Calculated properties

crystal; space group; case; functional; remark; result
N_O with added F near the a-SiO2/a-InGaZnO4 interface; -; 1.3 Å into the amorphous InGaZnO4 from interface 1; HISS; "one site in one model; a metastable level in HSE06; includes a wider rearrangement of the stack; an unsure charge correction; its depth differs with its charge; the same calculation in HSE06 missed its lab check"; "E(+6/+5) − EV, with EV of amorphous InGaZnO4 2.27 eV; E(+3/+2) − EV, with EV of amorphous InGaZnO4 1.99 eV"
wurtzite AlN; P63mc; Mo on Al's site, charge -1, spin 2, about C1 symmetry, nucleus: Al with 4 N at 1.86 to 1.91 Å, 3.17 Å from the atom with the most spin; HSE06 hybrid DFT; the isotropic part lacks core polarization; "isotropic component of the aluminum-27 hyperfine interaction 6.55 MHz; axial part b of the aluminum-27 hyperfine interaction (A∥ = A_iso + 2b) 0.51 MHz"
decomposition of Al(CH3CH(CH2)CH3)2* to Al(CH3CH(CH2)CH3)* and CH3CH(CH2)CH3* on the Al/Ru-terminated (110) surface of RuAl; -; -; harmonic transition-state theory on optB88-vdW//rev-vdW-DF2; the same calculation in rev-vdW-DF2 missed its lab check on barriers; "log10 of the forward rate constant in s⁻¹ at 200 °C 10.7; log10 of the forward rate constant in s⁻¹ at 300 °C 11.0; log10 of the forward rate constant in s⁻¹ at 400 °C 11.2; common logarithm of the rate constant of the back reaction in s⁻¹ per site, at 300 °C and unit coverages 9.0"
amorphous Al2O3 with 7.2 OH per nm²; -; C atom (bonded to 3 H and O) of intact adsorbed Hf(MeCp)2Me(OMe), coverage 0.45 per nm²; r2SCAN ΔSCF on r2SCAN+rVV10 geometries; "not checked against measurements; one small patch, and a learned potential made the glass; the surface is metastable, as it has a lower form; a bond of the surface opens"; "core-level C 1s binding-energy shift (relative to C bonded to 3 H and O in gaseous Hf(MeCp)2Me(OMe)) -0.30 eV; initial-state part of the C 1s shift (relative to C bonded to 3 H and O in gaseous Hf(MeCp)2Me(OMe)) 0.40 eV; final-state (screening) part of the C 1s shift (relative to C bonded to 3 H and O in gaseous Hf(MeCp)2Me(OMe)) -0.70 eV"
cleavage of Si3H8* into SiH3SiHSiH3* and H* on the (100) face of Co/Si-terminated CoSi predosed with 0.6 iPr-dad per square nanometre; -; 1.56 nm² cell, iPr-dad: 1,4-diisopropyl-1,4-diazabutadiene; r2SCAN+rVV10//rev-vdW-DF2; "the same calculation in rev-vdW-DF2 missed its lab check on clean surfaces' barriers; the slab's lower magnetic state isn't used"; "reverse reaction barrier with respect to separately adsorbed products 1.00 eV; energy of the activated complex relative to the reactant in the gas phase -3.71 eV"
amorphous InGaZnO4 (cooled at 3 K/ps); -; "O atom (bonded to 2 In, 1 Ga and 1 Zn; 2.74 Å from the defect) at an O vacancy (charge +2; the missing O was bonded to 1 In and 1 Ga; nearest metals In at 2.3 Å, Zn at 2.9 Å, Ga at 3.1 Å, In at 3.2 Å and In at 3.3 Å)"; r2SCAN meta-GGA; "such values missed their lab check; a learned potential made the glass; includes a lasting rearrangement of the glass"; "¹⁷O quadrupole coupling C_Q (eQV_zz/h) -2.05 MHz; asymmetry parameter η of the electric field gradient tensor 0.48"
fully OH-covered Si-face 4H-SiC(0001) surface (one OH on each surface Si); -; "gain peak (mostly the O-H stretch of weakly hydrogen-bonded OH bonded to Mo and Si; the lower in wavenumber of 2 such) in the infrared difference spectrum (after less before, reacting groups only, field normal to the surface, 20 cm-1 line width) of the step O-H* + MoO2Cl2 → O-MoO2Cl* + HCl, 1.0 nm² cell"; r2SCAN+rVV10; "not checked against measurements; an idealized termination; the product may have lower forms"; IR intensity gain per cell, expressed as a single line of equal peak height 12 km/mol
monoclinic (P21/c) HfO2 with Ce on 6.25% of the cation sites; -; clamped to the polar phase's (001) plane at +3% biaxial strain, in its own lowest orientation, one quasi-random Hf30Ce2O64 cell; HSE06 on r2SCAN+rVV10 geometries; not checked against measurements; "offset of the highest occupied level from that of the polar Pca2_1 film, aligned at the anions 0.04 eV; CBM position referenced to the CBM of the polar Pca21 film, using anion alignment 0.28 eV"
exchange reaction W(CH3)6(g) + GeH4(g) → WH(CH3)5(g) + GeH3CH3(g); -; -; PBE0-D3(BJ)//ωB97X-D3(BJ); not checked against measurements; ΔH_rxn at 298 K -35.6 kJ mol⁻¹
niobium; Im-3m; unsupported 0.7-nm-thick nanosheet with (110) faces, made, 3 atomic layers, with 6.4 N atoms/nm² adsorbed in an ordered layer on the top face; r2SCAN meta-GGA; this method missed its lab check on elements' work functions; average work function of the top and bottom surfaces 4.55 eV
HF adsorbed on Al/Cu-terminated η2-CuAl(001) (axes b < c < a); -; -; detailed balance with unit sticking on optB88-vdW//rev-vdW-DF2; the same calculation in rev-vdW-DF2 missed its lab check on binding energies; "log10 of the rate constant for desorption in s⁻¹ at 200 °C 10.6; log10 of the rate constant for desorption in s⁻¹ at 300 °C 11.3; log10 of the rate constant for desorption in s⁻¹ at 400 °C 11.8"
gaseous AlH3(NH3); -; name: amminetrihydridoaluminium; binary-encounter-Bethe (BEB) theory on G0W0 levels//ωB97X-D3(BJ); not checked against measurements; "electron collisional ionisation rate coefficient in a Maxwellian plasma with kT_e = 2 eV 3.2e-16 m³/s; electron collisional ionisation rate coefficient in a Maxwellian plasma with kT_e = 3 eV 2.4e-15 m³/s; electron collisional ionisation rate coefficient in a Maxwellian plasma with kT_e = 5 eV 1.4e-14 m³/s; electron collisional ionisation rate coefficient in a Maxwellian plasma with kT_e = 10 eV 6.6e-14 m³/s"
CH3CH(CH3)NCHCHNC(CH3)CH3 adsorbed on Ni/Si-terminated NiSi(010) (axes b < a < c); -; -; r2SCAN+rVV10//rev-vdW-DF2; the same calculation in rev-vdW-DF2 missed its lab check; ΔE_form with CH4, NH3 and H2 gases as the energy reference 5.92 eV
clean Co(0001) surface; -; "C atom (bonded to 2 H, N and C; one of 3 alike) of intact adsorbed NEt3, coverage 1.19 per nm²"; r2SCAN on r2SCAN+rVV10 geometries; -; Bader effective charge of carbon in the ground state 0.32 e
one H₂O impurity, intact or dissociated to a hydroxyl pair, in a-Ga-Zn-O (Ga:Zn = 1:1); -; mean over sites beside voids, Fermi level at the conduction band minimum, against water vapour; DD-PBE0; "a learned potential made the glass; not checked against measurements, and a related check on crystals missed; without dispersion"; "E_f at q = 0, two OH groups -0.76 eV; E_form, q = 0, whole-molecule configuration -0.38 eV"
adsorbate-free β-Si3N4(0001); -; "N atom (bonded to 2 C and Zr, and to Si of the surface; one of 3 alike) of intact adsorbed Zr(NEtMe)4, coverage 0.67 per nm²"; HSE06 ΔSCF on r2SCAN+rVV10 geometries; "its lab check passed, but had no case like this; the surface is metastable, as it has a lower form; partly dissociated, with a bond stretched by over 18%"; "EB(N 1s) (adsorbate-free surface E_vac = 0, calibrated to one experimental line) 404.58 eV; EB(N 1s) − EB(substrate N 1s) 1.92 eV"